Calculated properties

Au₇Cd [No. 139], (112) surface plane
functional: r2SCAN meta-GGA
surface energy per unit area: 0.92 J/m^2

Bi₁₁MnO₁₁(SO₃)₆F [No. 1]
functional: r2SCAN meta-GGA
shear elastic modulus: 31 GPa
E: 79 GPa

C₅₁O [No. 146], (0001) surface plane
functional: r2SCAN meta-GGA
remark: may be polar
surface energy per unit area: 3.53 J/m^2

LaGaN [No. 129], (100) surface plane
functional: DFT-LDA
surface energy per unit area: 1.04 J/m^2

YbNiRhAs₂ [No. 129], (103) surface plane, non-spin-polarized
functional: r2SCAN meta-GGA
surface energy per unit area: 1.04 J/m^2

YSc2 [P6/mmm]
functional: r2SCAN meta-GGA
bulk modulus B0: 48 GPa

PbPtTeO₆ [No. 163]
functional: DD-RSH-CAM with spin-orbit coupling
calculated band-gap energy: 3.94 eV

KInTe₂ [No. 140], (110) surface plane
functional: r2SCAN+rVV10
remark: may be polar
surface energy per unit area: 0.76 J/m^2